DFT results

Q: What does r2SCAN+rVV10 give for interstitial Fe (Fe_i) in hexagonal molybdenum ditelluride?
A: The Bader charge of the Fe atom (defect charge +1) is 0.22 e, the Bader charge of the Fe atom (defect charge 0) is 0.18 e and the Bader charge of the Fe atom (defect charge -1) is 0.19 e.

Q: What does r2SCAN give for interstitial Fe (Fe_i) in polar orthorhombic hafnium oxide (Pca2_1, No. 29)?
A: The Bader charge of the Fe atom (defect charge +5) is 1.88 e, the Bader charge of the Fe atom (defect charge +4) is 1.70 e, the Bader charge of the Fe atom (defect charge +3) is 1.46 e, the Bader charge of the Fe atom (defect charge +2) is 1.15 e, the Bader charge of the Fe atom (defect charge +1) is 0.90 e and the Bader charge of the Fe atom (defect charge -1) is 0.26 e.

Q: What does r2SCAN give for Fe on the Zn site (Fe_Zn) in cubic MgZn3Se4 (P-43m, No. 215) (ordered alloy)?
A: The Bader charge of the Fe atom (defect charge +1) is 1.15 e and the Bader charge of the Fe atom (defect charge 0) is 0.98 e.